Calculated properties

At the DFT (r2SCAN) level, the Sn2TiMg2Se8(001) surface in P212121 shows a specific surface energy of 0.20 J/m².

According to DFT (r2SCAN), the ReTa2IrBi12O28(110) surface in P1 (remark: perhaps lowered by a distortion) has a specific surface energy of 0.58 J/m².

At the DFT (r2SCAN) level, the GeS2(100) surface in I-42d shows a specific surface energy of 0.53 J/m².

At the DFT (r2SCAN) level, the (10-11) surface of Ba2GaNbO6 in P-3m1 shows a specific surface energy of 1.06 J/m².

According to DFT (r2SCAN), the ordered ZrSe1.5S1.5(10-3) surface in P21/m has a specific surface energy of 0.19 J/m².

At the DFT (r2SCAN) level, the CrB2(11-23) surface in R-3m shows a specific surface energy of 2.49 J/m².

According to r2SCAN+rVV10, the Zr4Sc8Cs3O8N8(0001) surface in P321 has a specific surface energy of 0.24 J/m².

At the DFT (r2SCAN) level, the (110) surface of ScPd7 in Fm-3m shows a specific surface energy of 1.76 J/m².

According to DFT (r2SCAN), the MnMoNbZr3Ge3(021) surface in Pmn21 has a specific surface energy of 2.08 J/m².

At the DFT (PBEsol) level, the In3RhTe(001) surface in Pnma shows a specific surface energy of 0.21 J/m².

According to DFT (r2SCAN), the perovskite MnCaO3(101) surface in Pnma (remark: may be polar) has a specific surface energy of 1.44 J/m².

At the r2SCAN+rVV10 level, the (-111) surface of Sc3Ge6SbTe12 in P-1 shows a specific surface energy of 0.43 J/m².